lithium oxide in P42/mnm, #136, started as P42/mnm / RPA@r2SCAN (remark: doubtful: it includes the strain energy of another functional's geometry) / E − E(Fm-3m): 71.18 meV/atom